DFT results

Task: estimate the r²SCAN+rVV10 result for molybdenum diselenide (space group No. 187).
Answer: electrons per atom (filled shells, Mo 4d) 5.2, band centre from the valence band top (filled shells, Mo 4d) -2.75 eV, electrons per atom (filled shells, Se 4p) 4.2 and band centre from the valence band top (filled shells, Se 4p) -3.25 eV

Q: What does r²SCAN+U give for GdCrSO$_6$ (space group No. 163)?
A: The electrons per atom (filled shells, Gd 5d) is 1.1, the band centre from the valence band top (filled shells, Gd 5d) is -4.45 eV, the electrons per atom (filled shells, Gd 4f) is 7.1, the band centre from the valence band top (filled shells, Gd 4f) is -3.60 eV, the electrons per atom (filled shells, Cr 3d) is 4.1 and the band centre from the valence band top (filled shells, Cr 3d) is -2.02 eV.

Q: What does r²SCAN give for BaMg2In3 (space group P63/mmc)?
A: The interband ε2 (0.5 eV) is 99, the interband ε2 (0.75 eV) is 53, the interband ε2 (1 eV) is 46, the interband ε2 (1.25 eV) is 32, the interband ε2 (1.5 eV) is 23 and the interband ε2 (2 eV) is 15.

Task: estimate the r²SCAN+U result for Mn$_3$B$_7$O$_{13}$F boracite.
Answer: mean electron mass 0.92 m_e

Q: What does r²SCAN+U give for CoBO$_3$ (space group No. 2)?
A: The elastic constant (C24) is -26.2 GPa, the elastic constant (C25) is 5.4 GPa, the elastic constant (C26) is 1.9 GPa, the elastic constant (C34) is -29.2 GPa, the elastic constant (C35) is -28.2 GPa and the elastic constant (C36) is 4.9 GPa.

Q: What does r²SCAN give for Ca$_2$Ni$_3$RhSb$_4$ (space group No. 115)?
A: The volume is 20.1 Å³/atom.

Q: What does r²SCAN give for Sc$_4$Cu$_3$Ga (space group No. 166)?
A: The volume is 17.4 Å³/atom.

Task: estimate the r²SCAN+rVV10 result for PbTcO$_4$Cl (space group No. 12).
Answer: mean electron mass 2.90 m_e

Task: estimate the r²SCAN result for RhPd2AuIn4 (space group R-3m).
Answer: electrons per atom (filled shells, Rh 4d) 8.6, band centre from the Fermi level (filled shells, Rh 4d) -2.33 eV, electrons per atom (filled shells, Pd 4d) 9.4, band centre from the Fermi level (filled shells, Pd 4d) -3.33 eV, electrons per atom (filled shells, Au 5d) 9.6 and band centre from the Fermi level (filled shells, Au 5d) -5.40 eV

Task: estimate the r²SCAN result for Na$_5$Ho$_4$Si$_4$O$_{16}$F (space group No. 82).
Answer: electrons per atom (filled shells, F 2p) 5.6 and band centre from the valence band top (filled shells, F 2p) -3.29 eV

Task: estimate the r²SCAN+rVV10 result for SnPO3F (space group P21/c).
Answer: mean electron mass 0.67 m_e

Task: estimate the r²SCAN result for La$_4$In$_3$Sn (space group No. 25).
Answer: net moment 0.20 μB/atom

Task: estimate the r²SCAN result for Li2TaNbSe4 (space group P-6m2).
Answer: energy above hull 0.0 meV/atom, cohesive energy 4.65 eV/atom, density 6.92 g/cm³ and formation energy with spin-orbit coupling -1.192 eV/atom

Q: What does r²SCAN give for Ba$_6$In$_2$O (space group No. 225)?
A: The bulk modulus is 21 GPa.

Q: What does r²SCAN+rVV10 shifted to the HSE06 gap give for Na$_2$SrCeBr$_8$ (space group No. 10)?
A: The theoretical onset above band gap is 0.17 eV, the onset of direct absorption at 10 per μm is 2.69 eV, the direct absorption at 589 nm is 8.1 per μm and the efficiency of an ideal solar cell 0.5 μm thick by direct absorption is 21.9 %.

Q: What does r²SCAN+rVV10 give for EuAu$_2$Cl$_8$ (space group No. 97)?
A: The sizes of spin moments (with spin-orbit coupling, Eu) is 6.55 μB.